First-principles data

a film of V2O5(001) on hexagonal CdSe(10-10) was studied in r²SCAN+rVV10, where its interface separation energy equals 0.25 J/m², its shortest interatomic distance across the interface equals 2.33 angstrom and its interface dipole equals 1.24 eV.